Simulation summary

| compound | case | theory | remark | result |
|---|---|---|---|---|
| a-GeSe$_2$ | one CO2 molecule | transition-state theory on r2SCAN on r2SCAN+rVV10 geometries | not checked against measurements; a learned potential made the glass; uncertain by an order of magnitude or more; a real film may be far more permeable; in some cells counted from a lower form of the glass, or the top is approximate, as no saddle converged | median log10 gas permeability over 5 cells (mol·m⁻¹·s⁻¹·Pa⁻¹, dilute limit, 200 °C) -23.7; median log10 gas permeability over 5 cells (mol·m⁻¹·s⁻¹·Pa⁻¹, dilute limit, 400 °C) -21.1 |
| x = 1.75 composition of a-SiOₓ modeled by Si$_{40}$O$_{70}$ | one triplet O2 molecule | transition-state theory on r2SCAN+rVV10 | not checked against measurements; the glass is a bond-switching model; the search can miss sites where the gas takes an electron or reacts; uncertain by an order of magnitude or more; a real film may be far more permeable | median log10 gas permeability over 5 cells (mol·m⁻¹·s⁻¹·Pa⁻¹, dilute limit, 200 °C) -23.1; median log10 gas permeability over 5 cells (mol·m⁻¹·s⁻¹·Pa⁻¹, dilute limit, 400 °C) -20.7; median log10 gas permeability over 5 cells (mol·m⁻¹·s⁻¹·Pa⁻¹, dilute limit, 900 °C) -18.1 |
| a-Hf$_2$Si$_2$O$_5$N$_2$ | one H2O molecule | transition-state theory on r2SCAN on r2SCAN+rVV10 geometries | not checked against measurements; a learned potential made the glass; for the intact gas, which may also react with the glass; may be too low, as a cell with no path isn't counted; uncertain by an order of magnitude or more; a real film may be far more permeable; in some cells the gas reacts beyond the saddle, or a lower path may be missing | median log10 gas permeability over 4 cells (mol·m⁻¹·s⁻¹·Pa⁻¹, dilute limit, 200 °C) -39.1; median log10 gas permeability over 4 cells (mol·m⁻¹·s⁻¹·Pa⁻¹, dilute limit, 400 °C) -32.4; median log10 gas permeability over 4 cells (mol·m⁻¹·s⁻¹·Pa⁻¹, dilute limit, 900 °C) -25.4 |
| a-Y$_2$Si$_2$O$_7$ | one H2O molecule, at one supercell's bottleneck, with a closest H–O contact of 1.35 Å and its centre 1.81 Å from the nearest atom of the empty host | transition-state theory on r2SCAN+rVV10 | not checked against measurements; a learned potential made the glass; bonds of the glass change; for the intact gas, which may also react with the glass; the gas reacts beyond the saddle; a lower path may be missing; uncertain by an order of magnitude or more; a real film may be far more permeable | log₁₀ gas permeability in mol·m/(m²·s·Pa), that cell, dilute limit, 200 °C -35.1; log₁₀ gas permeability in mol·m/(m²·s·Pa), that cell, dilute limit, 400 °C -29.6; log₁₀ gas permeability in mol·m/(m²·s·Pa), that cell, dilute limit, 900 °C -23.9 |